Simulation summary

crystal  system  method  interatomic distance R(Si-Br) of the cleaving bond [Å]  order of the breaking silicon-bromine bond from Mayer analysis  interatomic distance R(Si-H) of the cleaving bond [Å]  order of the breaking silicon-hydrogen bond from Mayer analysis  length of the forming Si–H bond [Å]  Si–H Mayer bond order (forming bond)
gas-phase ligand-exchange TS for SiBr4 + SiH(CH3)3 → SiHBr3 + SiBr(CH3)3  on the singlet potential energy surface  ωB97X-D3(BJ)  2.48  0.73  1.77  0.31  1.53  0.61